DFT results

We ran r2SCAN+rVV10 on an O vacancy with added H near the interface of amorphous HfO2 on monolayer WSe2 (2.0 Å into the amorphous HfO2 from interface 1) (remark: one site in one model; the defect moves or rebonds away from this site; includes a wider rearrangement of the stack; a lower structure may be missing; not checked against measurements) and found that its binding energy (positive if bound) relative to interstitial H 5.3 Å into the amorphous HfO2 (Fermi level at the CBM of monolayer WSe2) is 1.99 eV.